Computed values

When ScPdSi (scandium palladium silicide) (Pnma, orthorhombic) is calculated with LDA, the density of states within about 0.4 eV of the Fermi energy is 0.646 states/eV per atom.